Simulation summary

1. clean (110) facet of W, reaction Hf(NMe2)4 → Hf(NMe2)3* + NMe2* (Hf(NMe2)4 = tetrakis(dimethylamido)hafnium) at a full inhibitor layer of acetone (bound by acetone → C3H5O* + ½ H2; 4.7 per nm²), 1.48 nm² cell: r²SCAN+rVV10 (remark: not checked against measurements; a structure isn't fully relaxed; from a constrained structure, not a true saddle) ETS − E(separated reactants) 2.72 eV, Ea from the adsorbed state 3.53 eV, ΔETS, inhibited minus uninhibited surface, each at its best site 6.30 eV
2. non-crystalline HfO2 with 6.7 surface OH groups per square nanometer, reaction O-[C3H9Si]* + InMe3 → O-InMe2* + [C3H9Si]Me (InMe3 = trimethylindium) at a full inhibitor layer of (dimethylamino)trimethylsilane (bound by SiMe3(NMe2) + H* → SiC3H9* + C2H7N; 2.5 per nm²), 1.19 nm² cell: HSE06-D3(BJ)//r²SCAN+rVV10 (remark: not checked against measurements; from a constrained structure, not a true saddle; one patch of a glass that a learned potential made) ETS − E(separated reactants) 1.01 eV, Ea from the adsorbed state 1.83 eV
3. clean (0001) facet of Ru, reaction [C7H8N]* + Ru(tmm)(CO)3 → [C7H8N]Ru(tmm)(CO)2* + CO (Ru(tmm)(CO)3 = tricarbonyl(trimethylenemethane)ruthenium) at a full inhibitor layer of p-toluidine (bound by toluidine → C7H8N* + ½ H2; 1.9 per nm²), 1.57 nm² cell: rev-vdW-DF2//r²SCAN+rVV10 (remark: not checked against measurements; an unconfirmed saddle) ETS − E(separated reactants) 1.11 eV, Ea from the adsorbed state 1.55 eV
4. adsorbate-free (010) face of NiSi (Miller indices referred to the Pnma cell with b shortest), reaction Ru(EtCp)2 → Ru(EtCp)* + EtCp* (Ru(EtCp)2 = bis(ethylcyclopentadienyl)ruthenium) at a full inhibitor layer of butanethiol (bound by BuSH → C4H9S* + H*; 4.4 per nm²), 1.13 nm² cell: rev-vdW-DF2//r²SCAN+rVV10 (remark: not checked against measurements; a structure isn't fully relaxed; a surface atom is drawn up, over an unknown barrier; from a constrained structure, not a true saddle; other bonds change too; the inhibitors move aside, over an unknown barrier; the slab has a lower form) ETS − E(separated reactants) 5.72 eV, Ea from the adsorbed state 6.43 eV, ΔETS, inhibited minus uninhibited surface, each at its best site 7.23 eV
5. bare Mo(110), reaction [C12H28NSi]* + Mo(CO)6 → [C12H28NSi]Mo(CO)5* + CO at a full inhibitor layer of (dimethylamino)dimethyl(octyl)silane (bound by SiMe2(nOct)(NMe2) → SiC12H28N* + ½ H2; 2.6 per nm²), 1.54 nm² cell: rev-vdW-DF2//r²SCAN+rVV10 (remark: not checked against measurements; from a constrained structure, not a true saddle; its electronic state is in doubt) ETS − E(separated reactants) 1.25 eV, Ea from the adsorbed state 1.73 eV
6. Si(100)(2×1) saturated with one NH2/H pair per dimer (all NH2 on one side of the row), reaction Si-H* + Hf(MeCp)2Me(OMe) → Si-Hf(MeCp)2(OMe)* + CH4 (Hf(MeCp)2Me(OMe) = methoxo(methyl)bis(methylcyclopentadienyl)hafnium), 1.18 nm² cell: r²SCAN+rVV10 (remark: this method missed its lab check on barriers) ETS − E(separated reactants) 0.76 eV
7. bare Cu(111), reaction Ru(EtCp)2 → Ru(EtCp)* + EtCp* (Ru(EtCp)2 = bis(ethylcyclopentadienyl)ruthenium) at a full inhibitor layer of butanoic acid (bound by nPrCOOH → C4H7O2* + ½ H2; 6.1 per nm²), 1.48 nm² cell: rev-vdW-DF2//r²SCAN+rVV10 (remark: not checked against measurements; a surface atom is drawn up, over an unknown barrier; from a constrained structure, not a true saddle; the inhibitors move aside, over an unknown barrier) ETS − E(separated reactants) 3.78 eV, Ea from the adsorbed state 4.23 eV
8. non-crystalline SiO2 with 4.1 surface OH groups per square nanometer, reaction O-H* + Y(MeCp)3 → O-Y(MeCp)2* + MeCpH (Y(MeCp)3 = tris(methylcyclopentadienyl)yttrium) at a full inhibitor layer of (dimethylamino)trimethylsilane (bound by SiMe3(NMe2) + H* → SiC3H9* + C2H7N; 2.8 per nm²), 1.45 nm² cell: r²SCAN+rVV10 (remark: not checked against measurements; a spectator ligand has slipped on or left its metal; one patch of a glass that a learned potential made; the slab has a lower form) ETS − E(separated reactants) 2.46 eV, Ea from the adsorbed state 3.23 eV, ΔETS, inhibited minus uninhibited surface, each at its best site 3.33 eV
9. non-crystalline Al2O3 with 7.2 surface OH groups per square nanometer, reaction O-H* + Hf(NMe2)4 → O-Hf(NMe2)3* + HNMe2 (Hf(NMe2)4 = tetrakis(dimethylamido)hafnium) at a full inhibitor layer of bis(dimethylamino)dimethylsilane (bound by SiMe2(NMe2)2 + H* → SiC4H12N* + C2H7N; 1.8 per nm²), 1.11 nm² cell: HSE06-D3(BJ)//r²SCAN+rVV10 (remark: not checked against measurements; one patch of a glass that a learned potential made; the slab has a lower form; the top may be a constrained point on the way into the layer) ETS − E(separated reactants) -0.28 eV
10. bare TiN(100) slab, reaction MoO2Cl2 → MoO2Cl* + Cl* at a full inhibitor layer of hexafluoroacetylacetone (enol) (bound by Hhfac → C5HO2F6* + ½ H2; 2.8 per nm²), less one molecule per cell,, 1.78 nm² cell: optB88-vdW//r²SCAN+rVV10 (remark: not checked against measurements; its electronic state is in doubt) ETS − E(separated reactants) -1.96 eV, Ea from the adsorbed state 0.61 eV, ΔETS, inhibited minus uninhibited surface, each at its best site 1.52 eV, reaction energy with the products still adsorbed, referenced to the separated reactants -2.12 eV
11. bare NiAl(110), reaction [C4H9S]* + MoCl5 → Cl* + [C4H9S]MoCl4 at a full inhibitor layer of butanethiol (bound by BuSH → C4H9S* + ½ H2; 6.5 per nm²), 0.92 nm² cell: rev-vdW-DF2//r²SCAN+rVV10 (remark: not checked against measurements; an inhibitor lifts off the surface, over an unknown barrier; from a constrained structure, not a true saddle; includes a rearrangement of the surface; the top is only an upper limit; the top may be a constrained point on the way into the layer) ETS − E(separated reactants) 1.27 eV
12. clean (111) facet of Pt, reaction MoCl5 → MoCl4* + Cl* at a full inhibitor layer of pyridine (bound by pyridine → C5H4N* + ½ H2; 4.2 per nm²), 1.67 nm² cell: optB88-vdW//r²SCAN+rVV10 (remark: not checked against measurements) ETS − E(separated reactants) -0.90 eV, ΔETS, inhibited minus uninhibited surface, each at its best site 1.45 eV
13. AlN(0001), with NH2 on three in four of the top Al atoms and NH3 on the rest, carrying the product of N-H* + MoO2(acac)2 → N-MoO(OH)(acac)2*, reaction MoO(OH)(acac)2* + H2 → MoHO(OH)(acac)* + Hacac, 1.00 nm² cell: optB88-vdW//r²SCAN+rVV10 (remark: not checked against measurements; an unconfirmed saddle; the polar slab has an unscreened field; the precursor's own reaction is doubtful; the saddle covers only part of the step) ETS − E(separated reactants) 0.80 eV
14. hydroxylated m-ZrO2(-111) with 4.5 bridging OH/nm², reaction O-H* + MoCl5 → O-MoCl4* + HCl at a full inhibitor layer of ethanol (bound by EtOH + OH* → C2H5O* + H2O; 4.5 per nm²), less one molecule per cell,, 1.33 nm² cell: rev-vdW-DF2//r²SCAN+rVV10 (remark: not checked against measurements) ETS − E(separated reactants) -1.36 eV, Ea from the adsorbed state 0.13 eV, ΔETS, inhibited minus uninhibited surface, each at its best site 0.34 eV, reaction energy with the products still adsorbed, referenced to the separated reactants -1.94 eV, ΔE_rxn (separated reactants → separated products) -1.61 eV
15. hydroxylated rutile SnO2(110), with 4.7 terminal OH and 4.7 bridging OH per nm², reaction O-H* + RuCp2 → O-Ru(C5H5)* + CpH (RuCp2 = bis(cyclopentadienyl)ruthenium), 1.29 nm² cell: rev-vdW-DF2//r²SCAN+rVV10 (remark: r2SCAN+rVV10 missed its lab check on barriers; other bonds change too; sensitive to the slab's thickness) ETS − E(separated reactants) 1.06 eV
16. amorphous WO3 with 4.1 OH per nm² (a model of tungsten's native oxide), carrying the product of O-H* + Ru(EtCp)(NC4H4) → O-Ru(EtCp)* + pyrrole, reaction Ru(EtCp)* + H2 → RuH* + EtCpH, 1.46 nm² cell: HSE06-D3(BJ)//r²SCAN+rVV10 (remark: not checked against measurements; a lower path may exist; one patch of a glass that a learned potential made; the reference surface relaxed to a lower form) ETS − E(separated reactants) 0.90 eV
17. bare W-terminated (0001) WC, reaction MoO2Cl2 → MoOCl* + O* + Cl* (in which further bonds part too), 0.88 nm² cell: r²SCAN+rVV10 (remark: this method missed its lab check on barriers; a lower path may exist; a structure isn't fully relaxed; other bonds change too) ETS − E(separated reactants) -3.18 eV
18. clean (0001) facet of Co, reaction Ru(tmm)(CO)3 → Ru(tmm)(CO)2* + CO* (Ru(tmm)(CO)3 = tricarbonyl(trimethylenemethane)ruthenium) at a full inhibitor layer of butanal (bound by butanal → C4H7O* + ½ H2; 6.1 per nm²), less one molecule per cell,, 1.47 nm² cell: r²SCAN+rVV10 (remark: not checked against measurements; from a constrained structure, not a true saddle; the inhibitors move aside, over an unknown barrier; the reference layer relaxed to a lower form; the top may be a constrained point on the way into the layer) ETS − E(separated reactants) 1.84 eV, ΔETS, inhibited minus uninhibited surface, each at its best site 4.52 eV
19. Cu2O(100) with 5.6 bridging OH per nm² (a model of copper's native oxide), carrying the product of O-H* + Ru(EtCp)(dmpd) → O-Ru(EtCp)* + Hdmpd, reaction Ru(EtCp)* + H2 → RuH(EtCp)* + H* (with that H on an atom that held the fragment), 1.43 nm² cell: HSE06-D3(BJ)//r²SCAN+rVV10 (remark: not checked against measurements; the precursor's own reaction is doubtful) ETS − E(separated reactants) 0.74 eV, ΔE, separated reactants → adsorbed products, annealed surface -0.32 eV
20. wurtzite-type CoO(0001) surface with a bridging OH coverage of 5.7 nm⁻² (model of the native oxide of Co), reaction O-H* + Mo(cht)(CO)3 → O-Mo(CO)3(cht·H)* (Mo(cht)(CO)3 = tricarbonyl(cycloheptatriene)molybdenum), 1.40 nm² cell: optB88-vdW//r²SCAN+rVV10 (remark: r2SCAN+rVV10 missed its lab check on barriers; this method nearly closes the oxide's gap) ETS − E(separated reactants) -0.15 eV
21. non-crystalline InGaZnO4 with 6.9 surface OH groups per square nanometer, reaction [C6H6N]* + Ru(tmm)(CO)3 → [C6H6N]Ru(tmm)(CO)2* + CO (Ru(tmm)(CO)3 = tricarbonyl(trimethylenemethane)ruthenium) at a full inhibitor layer of aniline (bound by aniline + OH* → C6H6N* + H2O; 4.3 per nm²), less one molecule per cell,, 1.16 nm² cell: optB88-vdW//r²SCAN+rVV10 (remark: not checked against measurements; a higher saddle may lie on the way; a spectator ligand has slipped on or left its metal; one patch of a glass that a learned potential made; the slab has a lower form) ETS − E(separated reactants) 2.28 eV, Ea from the adsorbed state 3.18 eV
22. disordered RuO2 adlayer on Ru(0001) with surface OH coverage of 3.8 per nm² (model of native RuOx on Ru), reaction O-[C4H12NSi]* + Ru(EtCp)2 → O-Ru(EtCp)* + [C4H12NSi]EtCp (Ru(EtCp)2 = bis(ethylcyclopentadienyl)ruthenium) at a full inhibitor layer of bis(dimethylamino)dimethylsilane (bound by SiMe2(NMe2)2 + H* → SiC4H12N* + C2H7N; 1.9 per nm²), 1.57 nm² cell: r²SCAN+rVV10 (remark: not checked against measurements; from a constrained structure, not a true saddle; one patch of a glass that a learned potential made) ETS − E(separated reactants) 4.47 eV, Ea from the adsorbed state 5.30 eV
23. amorphous MoO3 with 4.1 OH per nm² (a model of molybdenum's native oxide), reaction RuCp2 → C10H9Ru* + H* (by C-H scission, and then H2O leaves to the gas, taking the surface's OH with it; RuCp2 = bis(cyclopentadienyl)ruthenium), 1.46 nm² cell: optB88-vdW//r²SCAN+rVV10 (remark: r2SCAN+rVV10 missed its lab check on barriers; a lower path may exist; a spin crossing wasn't calculated; a structure isn't fully relaxed; from a constrained structure, not a true saddle; its electronic state is in doubt; one patch of a glass that a learned potential made; the path was followed in a higher electronic state) ETS − E(separated reactants) 0.24 eV
24. clean (111) facet of Ir, reaction RuCp2 → Ru(C5H5)* + C5H5* (RuCp2 = bis(cyclopentadienyl)ruthenium), 1.02 nm² cell: r²SCAN+rVV10 (remark: this method missed its lab check on barriers; from a constrained structure, not a true saddle) ETS − E(separated reactants) -0.73 eV